Calculated properties

With r2SCAN+rVV10, we obtain for tetragonal Fe2CuO2F4 (P42/mnm, #136) a largest atomic moment of 3.83 μB, a magnetisation of 0.00 T and a lead of parallel spins over the best other order of -33 meV per magnetic atom.